First-principles data

Compound, Space group, Functional, Shear modulus [GPa], Modulus of elasticity in tension [GPa]
sodium lanthanum titanate, "Cmcm, No. 63", DFT-r2SCAN, 111, 278